defect chalcopyrite Ga₂ZnSe₄ | r²SCAN | effective mass of the hole polaron: 0.94 m_e
Ir₂FeY₂ (Immm, No. 71) | r²SCAN with spin–orbit coupling | MAE density: 4.44 MJ/m³ | MAE: 2.7 meV per magnetic atom
Ga₃Ir₂Ca (Cmcm, No. 63) | r²SCAN | Ir quadrupolar coupling constant CQ (absolute value): 399 MHz | highest-frequency Ir NQR line: 204 MHz
CoMgSb (R3̄m, No. 166) | r²SCAN with spin–orbit coupling | local orbital moment on Co with [−0.30 −0.59 1] as the spin quantisation axis: 0.059 μB
Ir₂TiHfCa (I4̄m2, No. 119) | r²SCAN | electric field gradient Vzz at Ir: -29.1 ×10²¹ V/m² | quadrupole asymmetry parameter for iridium: 0.10 | Ir quadrupolar coupling constant CQ (absolute value): 574 MHz | highest-frequency Ir NQR line: 287 MHz
BaSrPdO3 (C2/m), holes | HSE06 with spin–orbit coupling | thermopower at 600 K for a doping level of 1e+18 cm⁻³: 776 μV/K | thermopower at 600 K for a doping level of 1e+19 cm⁻³: 578 μV/K | thermopower at 600 K for a doping level of 1e+20 cm⁻³: 380 μV/K | thermopower at 600 K for a doping level of 1e+21 cm⁻³: 181 μV/K
γ-MnO(OH) (P21/c) | r²SCAN+U | rms vibrational amplitude of manganese along a single axis at T = 0 K: 0.039 Å | rms vibrational amplitude of oxygen along a single axis at T = 0 K: 0.055 Å | rms vibrational amplitude of hydrogen along a single axis at T = 0 K: 0.117 Å
Mg2GeO4 (Pnma), Sm on Mg's site, site 4c at 0.22 0.25 0.49, in the growth that favours it most | r²SCAN with HSE06 band edges | midgap formation energy: 0.40 eV
AuCa₂N (R3̄m, No. 166), Mössbauer hyperfine parameters of 197Au | r²SCAN | electric quadrupole splitting at the gold nucleus: 1.70 mm/s | electric field gradient Vzz at Au: 16.1 ×10²¹ V/m² | quadrupole asymmetry parameter for gold: 0.00
ZnGeAs₂ (P4̄m2, No. 115) | HSE06 with spin–orbit coupling | intrinsic carrier concentration at 300 K: 4.8e+17 cm^-3 | intrinsic carrier concentration at 600 K: 4.5e+18 cm^-3 | intrinsic carrier concentration at 900 K: 1.3e+19 cm^-3
Cd₂HgO₃ (Imm2, No. 44) | r²SCAN | electric field gradient Vzz at Hg: 3.32 ×10²¹ V/m² | quadrupole asymmetry parameter for mercury: 0.01 | Hg quadrupolar coupling constant CQ (absolute value): 31.1 MHz | highest-frequency Hg NQR line: 15.5 MHz
rhombohedral AlLaO₃, N(O)-Mg(Al) associate | r²SCAN (remark: Mg_Al–N_O(0) is lower with its parts further apart) | metastable (0/1-) CTL above the VBM: 0.86 eV